1. tetragonal (P4mm) PbZr$_{0.5}$Ti$_{0.5}$O$_{3}$(001) sandwiched between short-circuited V(001) electrodes, 16 cation planes thick, ending in (Zr,Ti)O2 below and PbO above, ordered alloy, bcc V strained to fit the film, single domain: r2SCAN+rVV10 (remark: not checked against measurements; the electrode is strained by up to 5.3%; an interface reacted; carriers spilled into the film in r2SCAN+rVV10, so barriers and fields reflect a pinned band edge, not the interface) top-electrode voltage at which both polarization states are equally stable (to first order) -0.43 V
2. β-Si$_{3}$N$_{4}$ (P6$_{3}$/m), $\mathrm{Mg_{Si}}$–$\mathrm{Si_{N}}$ center, charge -1, C1 symmetry, local vibrational mode: the 2nd highest of 6, mostly of atoms other than the defect's Mg: HSE06 at r2SCAN's lattice (remark: the structure may be metastable in r2SCAN) harmonic vibrational frequency 1228 cm⁻¹
3. initially bare amorphous HfO2, then modified (O replaced by 2 F: 2.5 per nm²), recoil ejection of HfF from the surface, kick along the outward normal to the group HfF as a whole with ligands that it shared with its neighbours, which has 3 Hf-O, 3 Hf-F and 1 F-Hf bonds to the surface and whose Hf lies 2.83 Å below the highest atom, 1.19 nm² cell at 0 K: r2SCAN (remark: a learned potential made the glass) pre-recoil average Bader net charge of the fluorine atoms bonded to it -0.76 e, pre-recoil average Bader net charge of the hafnium atoms bonded to it 2.67 e, pre-recoil average Bader net charge of the oxygen atoms bonded to it -1.26 e
4. cyclohexa-1,3-diene on Ir(111) bearing 5.8 preadsorbed CO per square nanometre, 1.03 nm² cell, chd: 1,3-cyclohexadiene: optB88-vdW//rev-vdW-DF2 (remark: the same calculation in rev-vdW-DF2 missed its lab check on clean surfaces; the layer rearranges into a higher form than its reference, and a lower one may exist) adsorbate binding energy (negative = attractive) -1.72 eV, change in E$_{ads}$ with respect to the pristine surface (positive = less strongly bound) 0.66 eV